First-principles data

## Si(100)-(2×1), with one NH2 and one H on each dimer, and every NH2 on the same side of the row versus amorphous SiO2 with 4.1 OH per nm², initial uptake of Mo(CO)6 with no inhibitor, precursor pressure of 10 Pa
transition-state theory on optB88-vdW//r2SCAN+rVV10 (no better than guessing on published processes) results
remark: r2SCAN+rVV10 missed its lab check on sticking probabilities; first steps on ideal surfaces, not a film's selectivity; one patch of a glass that a learned potential made; the slab has a lower form; this approach missed its lab check on selectivity
log10 rate ratio for precursor uptake on nitrided Si versus SiO2 (nitrided Si over SiO2) at 150 °C: -6.4
log10 rate ratio for precursor uptake on nitrided Si versus SiO2 (nitrided Si over SiO2) at 250 °C: -5.1
log10 rate ratio for precursor uptake on nitrided Si versus SiO2 (nitrided Si over SiO2) at 350 °C: -4.2